{"formula": "Sr₃HfZr₂O₉", "sg": "Cmmm, no. 65", "xc": "DFT-r2SCAN", "heat of formation [eV/atom]": -3.64}
{"formula": "GdRuAu2Cu8", "sg": "P63/mmc", "xc": "PBE+U", "heat of formation [eV/atom]": -0.05}
{"formula": "V₇SnO₁₂", "sg": "P1, no. 1", "xc": "PBE+U", "heat of formation [eV/atom]": -2.32}
{"formula": "GaAl₂BAs₄", "sg": "Cm, no. 8", "xc": "DFT-PBE", "heat of formation [eV/atom]": -0.06}
{"formula": "Hf2Zr4CB5", "sg": "P3m1", "xc": "DFT-PBEsol", "heat of formation [eV/atom]": -0.50}
{"formula": "Sc₇YN₈", "sg": "C2/m, no. 12", "xc": "DFT-PBEsol", "remark": "doubtful: it includes the strain energy of another functional's geometry", "heat of formation [eV/atom]": -2.32}
{"formula": "ordered CsGeCl₁.₅I₁.₅", "sg": "P4̄m2, no. 115", "xc": "MACE-MPA-0 (machine-learned potential)", "heat of formation [eV/atom]": -1.17}
{"formula": "cubic germanium monoselenide", "xc": "DFT-r2SCAN", "heat of formation [eV/atom]": -0.14, "expt.": "GeSe (Pnma): formation enthalpy -50.3 kJ/mol (298.15 K, fluorine combustion calorimetry)"}
{"formula": "WSnMo₂Te₈", "sg": "P3m1, no. 156", "xc": "DFT-r2SCAN", "remark": "doubtful: it includes the strain energy of another functional's geometry", "heat of formation [eV/atom]": -0.11}
{"formula": "β-Mg3As2", "sg": "P-3m1", "xc": "PET-OMAD-S (machine-learned potential)", "heat of formation [eV/atom]": -0.61, "expt.": "Mg3As2 (phase not stated): formation enthalpy -371.5 kJ/mol (298 K)"}
{"formula": "BaCaLuAsO₆", "sg": "P4/nmm, no. 129", "xc": "MACE-MPA-0 (machine-learned potential)", "heat of formation [eV/atom]": -2.74}
{"formula": "stannic oxide (SnO₂)", "sg": "P3₁21, no. 152", "xc": "DFT-r2SCAN", "heat of formation [eV/atom]": -1.45, "expt.": "SnO2 (rutile, P42/mnm): formation enthalpy -138.8 kcal/mol"}
{"formula": "AuVC₂O₆", "sg": "R3̄, no. 148", "xc": "DFT-PBE", "remark": "doubtful: it includes the strain energy of another functional's geometry", "heat of formation [eV/atom]": -1.18}
{"formula": "Al6O", "sg": "R-3m", "xc": "DFT-PBEsol", "heat of formation [eV/atom]": -0.41}
{"formula": "PtNi₃Ge₂Si₂", "sg": "Pm, no. 6", "xc": "DFT (LDA)", "heat of formation [eV/atom]": -0.47}
{"formula": "ordered Bi₂S₁.₅Se₁.₅", "case": "2D sheet", "xc": "DFT-PBE", "heat of formation [eV/atom]": -0.32}
{"formula": "BiVSe4", "sg": "P2/m", "xc": "DFT (LDA)", "remark": "doubtful: it includes the strain energy of another functional's geometry", "heat of formation [eV/atom]": -0.38}
{"formula": "CuPt-ordered InGaAs2", "sg": "R3m", "xc": "PBE+D3", "heat of formation [eV/atom]": -0.28}
{"formula": "ordered Cd₀.₄Zn₀.₆S₀.₈Te₀.₂", "sg": "R3m, no. 160", "xc": "PW91", "heat of formation [eV/atom]": -0.63}
{"formula": "TiWO₄", "sg": "Cmmm, no. 65", "xc": "DFT-PBE", "heat of formation [eV/atom]": -2.40}
{"formula": "Al₅GaN₆", "sg": "P4/mmm, no. 123", "xc": "MS2", "remark": "doubtful: it includes the strain energy of another functional's geometry", "heat of formation [eV/atom]": -1.11}
{"formula": "lead zirconium oxide (PbZrO₃)", "sg": "I4/m, no. 87", "xc": "DFT-PBEsol", "remark": "doubtful: it includes the strain energy of another functional's geometry", "heat of formation [eV/atom]": -2.49}
{"formula": "VSeTe", "case": "2D sheet", "xc": "DFT-r2SCAN", "remark": "doubtful: it includes the strain energy of another functional's geometry", "heat of formation [eV/atom]": -0.62}
{"formula": "Cr₃Fe₃Ge₂", "sg": "Amm2, no. 38", "xc": "DFT-PBEsol", "heat of formation [eV/atom]": -0.03}